Computed values

When rock-salt YBi [Fm-3m] is calculated with the RPA on formation and cohesion (on r2SCAN's orbitals), the cohesive energy by the RPA is 4.50 eV per atom and the formation energy by the RPA is -1.10 eV per atom. Measurements on it find a formation enthalpy of -44 kcal/mol, or -0.954 eV/atom (NaCl type).
We ran the RPA on formation and cohesion (on r2SCAN's orbitals) on beta-C3N4 and found that its cohesive energy by the RPA is 5.18 eV per atom and its formation energy by the RPA is 0.59 eV per atom.
We ran the RPA on formation and cohesion (on r2SCAN's orbitals) on trigonal Sr3ZnNb2O9 [P-3m1] and found that its cohesive energy by the RPA is 5.76 eV per atom and its formation energy by the RPA is -2.975 eV per atom.
We ran the RPA on formation and cohesion (on r2SCAN's orbitals) on monoclinic C2SF6 [P21/m] and found that its cohesive energy by the RPA is 3.35 eV per atom and its formation energy by the RPA is -0.99 eV per atom.